HSE06 on r2SCAN geometries run on low-density non-crystalline InGaZnO4 (mass density 4.75 g/cm³), In atom (bonded to 5 O at 2.05 to 2.37 Å), undefected host, quenched structure no. 2 (remark: such values missed their lab check, which had only other elements; a learned potential made the glass) finished: quadrupole coupling C_Q of ¹¹⁵In = 143 MHz